Calculated properties

Compound & Case & Functional & Remark & Result \\
\hline
gaseous FeBr & - & PBE0-D3(BJ) & a ground state's spin is unsure & interatomic distance between the central iron atom and the bromine atom of the ligand 2.243 Å; central Fe atomic charge from intrinsic atomic orbitals 0.54 e; q(Fe) of the central atom from Bader analysis 0.56 e \\
gaseous FeBr(CO)4⁻ & singlet, anion of: bromotetracarbonyliron & ωB97X-D3(BJ) & - & distance between Fe and Br 2.492 Å; shortest center-to-ligand Fe-C distance 1.747 Å; largest Fe–C separation between centre and ligand 1.795 Å; narrowest Br–Fe–C angle 87 deg; maximum bond angle θ(Br-Fe-C) 180 deg; θ_min(C–Fe–C) 93 deg \\